Calculated properties

- a-InGaZnO4 (cooling rate 270 K/ps), hydroxyl's O at interstitial H (charge +1): HSE06 ΔSCF on r2SCAN geometries (remark: a learned potential made the glass; without the cell's charged background, about 0.2 eV higher per unit of positive charge; some sites include a lasting rearrangement of the glass) core-level O 1s binding-energy shift (relative to its element's mean in the defect-free film, mean over the 5 sites where it's bonded to 1 In and 2 Zn) 1.49 eV
- gas-phase reaction e + LiBr → Br⁺ + Li + 2e: r2SCAN-D4//ωB97X-D3(BJ) (remark: not checked against measurements) thermochemical threshold energy at 0 K 15.99 eV
- rutile phase of TiO2, pseudomorphic (100) film on MoO2, C2 symmetry: DFT (LDA) (remark: not checked against measurements; one mode may be slightly unstable) strain energy relative to the stress-free cell 151.8 meV per formula unit, mean in-plane stress (positive if tensile) -9.2 GPa, strain imposed on the film's plane through the basal lattice constant (positive if tensile) 5.77 %, strain imposed on the film's plane through lattice constant c (positive if tensile) -5.52 %
- 3C-SiC, nickel at the silicon position, q = +2, no scattering by free electrons or holes: r2SCAN + T-matrix and Boltzmann transport (remark: this method missed its lab check on dopants that give free carriers; the defect's scattering is probably a little low; may not be converged in the phonon mesh) threshold defect concentration (lowering the lattice thermal conductivity at 300 K by 10%) 4.8e+18 cm⁻³, threshold defect concentration (lowering the lattice thermal conductivity at 300 K by 50%) 9.7e+19 cm⁻³
- one Y atom on a free-standing pristine MoSe2 monolayer with the trigonal prismatic 1H structure: rev-vdW-DF2 on r2SCAN+rVV10 geometries (remark: the same calculation in r2SCAN+rVV10 missed its lab check) binding energy (at its deepest site, against the free atom, positive if bound) 2.04 eV, energy relative to the free atom (at the transition state for passing through) -0.17 eV
- amorphous SiO2 with 4.1 OH per nm², etch step (*O)SiF3 + HF(g) → *OH + SiF4(g) (HF breaking the last Si-O back bond; once the site has reacted with 2 HF), at a site where one Si atom starts bonded to F at 1.57, F at 1.57, F at 1.57, O at 1.59 Å, 1.45 nm² cell: RPBE//r2SCAN+rVV10 (remark: not checked against measurements; one patch of a glass that a learned potential made; one site of one small amorphous model; the surface is metastable, as it has a lower form) adsorption energy before reaction (negative if bound) -0.42 eV, reaction energy (from the separated reactants to the separated products) -0.23 eV, reaction energy (from the separated reactants to the separated products, at the best site found) -0.26 eV, reaction energy (from the separated reactants to the adsorbed products, before desorption) -0.02 eV
- a-HfO2 with a surface OH coverage of 6.7 per nm², reaction O-H* + MoCl5 → O-MoCl4* + HCl at a full inhibitor layer of 3-hexyne (bound by hexyne + H* → C6H11*; 2.5 per nm²), less one molecule per cell,, simulation cell cross-section 1.19 nm²: r2SCAN+rVV10 (remark: not checked against measurements; from a constrained structure, not a true saddle; one patch of a glass that a learned potential made; the true top may be higher) transition-state energy (relative to the separated reactants) -1.41 eV, activation barrier (from the adsorbed state) 0.36 eV, shift of the transition-state energy by the inhibitor (inhibited less uninhibited surface, each at its best site) 0.54 eV
- free-standing (100) slab of monoclinic (P21/c) ZrO2 with 6 cation layers, O → NH substitution, 2 per 28 Å² on each side: r2SCAN+rVV10 (remark: not checked against measurements) effective coordination number in cation layer 1 (counted from the surface, mean of both faces) 5.7, effective coordination number in cation layer 2 (counted from the surface, mean of both faces) 6.6, effective coordination number in cation layer 3 (counted from the surface, mean of both faces) 6.7